LAK on r²SCAN geometries predicts that an O atom (of a hydroxyl; neighbours Ga at 1.87 Å (which has 4 O), Zn at 2.00 Å (4 O); H at 0.989 Å; 0.99 Å from the defect) at interstitial H (charge +1; as a hydroxyl; nearest metals Ga at 2.3 Å, Zn at 2.4 Å, Zn at 2.5 Å, Ga at 2.6 Å and Zn at 3.2 Å) in a-InGaZnO₄ cooled at a rate of 3 × 10¹² K/s (remark: such values missed their lab check; a learned potential made the glass) has a ¹⁷O QCC (C_Q) of 6.12 MHz and an electric field gradient asymmetry parameter of 0.62.